r2SCAN+rVV10 run on a single Ni adatom at a B step (with a triangular microfacet) of Ag(111) finished: distance to the nearest Ag atom (at the step's foot) = 2.51 Å, Bader charge (at the step's foot) = 0.12 e, magnitude of its Hirshfeld spin moment (at the step's foot) = 1.05 μB